CoAgRu [P3m1] (on the lattice of RuIrCo) was studied in DFT (r2SCAN), where its total magnetic moment per atom equals 0.57 μB/atom.
NaCuCdS2 [P3m1] (at 1.5 GPa) was studied in PET-MAD-S 1.6 (machine-learned potential), where its mean atomic volume equals 19.3 A^3/atom.
Within DFT (PBEsol), Ta2In3 [P4/m] is found to have an elastic stiffness constant C33 of 174.0 GPa, an elastic stiffness constant C44 of 63.43 GPa, a ν_H of 0.339, a longitudinal acoustic velocity (polycrystalline average) of 3.958 km s⁻¹, a polycrystalline transverse sound velocity of 1.955 km s⁻¹ and an elastic-constant Debye temperature T_D of 242.7 K.
Within HSEsol, HgZnMg4As4 [P3m1] (-3% uniaxial strain along [0001]) is found to have a calculated direct band gap of 0.765 eV and a median ħω of optical transitions of 3.709 eV.